DFT results

Compound	Case	Method	Remark	Isotropic ¹⁴N hfcc [MHz]	¹⁴N anisotropic hyperfine constant b (A∥ = a + 2b) [MHz]
wurtzite aluminum nitride	Na substitutional on Al (Na<sub>Al</sub>), charge 0, spin 1, about Cs symmetry, nucleus: N with 3 Al at 1.81 to 1.82 Å and 1 Na at 2.15 Å, 3.6 Å from the atom with the most spin	r²SCAN on HSE06 geometries	in a test radical the isotropic part was over 25% off the all-electron value	2.46	2.37